Computed values

Ir (Fm-3m), cleavage through a sheet of Ga on Ir sites in the (111) plane, 3.91 Ga per nm² or 1 per 4 primitive cells of the plane, neutral cell, cut between atomic planes 2.22 Å apart | r²SCAN (remark: not checked against measurements) | change in work of separation per Ga solute atom vs. the undoped crystal, without surface relaxation -0.45 eV | theoretical cohesive strength for rigid-block separation 39.3 GPa | relative shift of the maximum traction from the pure-crystal value -7.4 %
ruthenium (P6<sub>3</sub>/mmc, no. 194), decohesion at a (0001) layer of gallium atoms substituting for ruthenium, Γ_Ga = 3.95 nm⁻² (1 per 4 primitive 2D cells), cell charge q = 0, cleaved between atomic planes spaced by 2.13 Å | RPBE on rescaled r²SCAN geometries (remark: not checked against measurements; may be of another magnetic state) | change in work of separation per Ga solute atom vs. the undoped crystal, without surface relaxation -1.27 eV | critical stress σ<sub>c</sub> for rigid cleavage, estimated at the r²SCAN peak-stress opening 30.2 GPa | estimated change in peak cohesive stress (σ<sub>max</sub> − σ<sub>max</sub>,pure)/σ<sub>max</sub>,pure at the r2SCAN peak-traction opening -13.6 %